DFT results

Q: What does r²SCAN+rVV10 give for MgTiO3(01-12) with a Re(10-11) overlayer (remark: this method failed a lab check: work of separation)?
A: The work of separation is 2.19 J/m².

Task: estimate the r²SCAN+rVV10 result for VN(100) with a ZrAl3(001) overlayer.
Answer: work of separation 2.81 J/m², shortest distance across 2.05 Å and contact potential 0.40 eV

Task: estimate the r²SCAN with HSE06 band edges result for the TiSb2/InGaAs2(001) interface (remark: this method failed its lab check).
Answer: electron barrier -0.12 eV and hole barrier 0.64 eV

Task: estimate the r²SCAN+rVV10 result for Y2SiO5(10-1) with a HfSiO4(100) overlayer.
Answer: work of separation 1.81 J/m², shortest distance across 2.12 Å and interface dipole 1.61 eV

Task: estimate the r²SCAN+rVV10 result for ThTe(111) with a Ta2GaC(0001) overlayer.
Answer: shortest distance across 2.90 Å and contact potential 1.62 eV

Q: What does r²SCAN+rVV10 give for V2AlC(10-10) with a Cr3Si(100) overlayer?
A: The work of separation is 2.91 J/m², the shortest distance across is 2.00 Å and the contact potential is -0.33 eV.

Q: What does r²SCAN+rVV10 give for Im-3m Cr(110) on R-3m RbTbSe2(10-14)?
A: The shortest distance across is 2.57 Å and the interface dipole is 1.91 eV.

Q: What does r²SCAN+rVV10 give for I41/amd HfSiO4(101) on Fm-3m Li3Sb(110)?
A: The work of separation is 1.42 J/m², the shortest distance across is 1.83 Å and the interface dipole is -2.08 eV.

Task: estimate the r²SCAN+rVV10 result for Zr3GeO8(101) with a W2C(101) overlayer (remark: this method failed a lab check: work of separation).
Answer: work of separation 2.24 J/m²

Task: estimate the r²SCAN+rVV10 result for ZrSe3(001) with a Ti2AlN(10-10) overlayer.
Answer: shortest distance across 2.43 Å and interface dipole -0.85 eV

Task: estimate the r2SCAN meta-GGA result for Pt_Ti substitutional defect at the interface between Ti5Si3(0001) and Si(111) (1.95×10¹⁴ per cm²) (remark: another sort of site lies lower; a lone dopant may differ; an idealized interface; this method failed its lab check).
Answer: shift of the electron barrier (doped less clean) -0.04 eV

Q: What does r2SCAN meta-GGA give for largely disordered LuW deposited on a-ZrO2, with 4.5 interfacial O atoms per nm² (remark: a learned potential made the glass; this method failed its lab check)?
A: The effective work function is 3.446 eV.

Task: estimate the r²SCAN+rVV10 with HSE06 band edges result for CdO(100) with a Ga2Te5(101) overlayer.
Answer: valence offset (film less substrate) 1.30 eV and conduction offset (film less substrate) 1.92 eV

Task: estimate the r²SCAN+rVV10 result for Ag(111) on Al-ended AlB2(10−14) (aluminium diboride structure).
Answer: work of separation 1.94 J/m², work of adhesion (at most twice the metal's surface energy) 1.94 J/m², contact angle 55 degrees and spacing 1.86 Å

Q: What does r²SCAN+rVV10 give for the V2C(110)/Sb(0001) interface?
A: The work of separation is 2.57 J/m², the work of adhesion (at most twice the metal's surface energy) is 0.60 J/m², the contact angle is 0 degrees and the spacing is 1.29 Å.

Task: estimate the r2SCAN meta-GGA result for PdZn on 4H-SiC(000-1).
Answer: interface energy 1.72 J/m²

Q: What does dielectric-dependent PBE0 give for an a-Al0.8Hf0.2O1.6 gate dielectric on GaN (remark: a learned potential made the glass)?
A: The calculated insulator gap is 7.077 eV.

Task: estimate the r²SCAN+rVV10 with HSE06 band edges result for a TiSi(110)/La2SiO5(10-1) Schottky contact (remark: this method failed a lab check: a barrier's change between two metals on one substrate).
Answer: electron barrier 2.21 eV and hole barrier 4.03 eV

Q: What does r²SCAN with HSE06 band edges give for the Ni3B/AlGaSb2(110) interface (remark: this method failed its lab check)?
A: The electron barrier is 0.39 eV and the hole barrier is 0.45 eV.

Task: estimate the r²SCAN+rVV10 result for P-3m1 PtTe2(0001) on P-4m2 AlInAs2(100) [zincblende (110)].
Answer: shortest distance across 2.73 Å and interface dipole -0.13 eV

Task: estimate the r²SCAN+rVV10 result for rhombohedral MoS2(0001) with a Nb5Se4(110) overlayer.
Answer: shortest distance across 2.95 Å and interface dipole -0.87 eV

Q: What does r²SCAN+rVV10 give for the Ni2Si(210)/Au(111) interface?
A: The work of separation is 2.81 J/m², the contact angle is 0 degrees and the spacing is 1.84 Å.

Task: estimate the r²SCAN+rVV10 with HSE06 band edges result for Cu3VS4(100) with an AlGa3N4(010) [wurtzite (11-20)] overlayer.
Answer: valence offset (film less substrate) -0.11 eV and conduction offset (film less substrate) 1.62 eV

Task: estimate the r²SCAN+rVV10 result for LiTa3O8(010) with a BaAl2O4(0001) overlayer.
Answer: work of separation 1.88 J/m², shortest distance across 1.81 Å and interface dipole -0.72 eV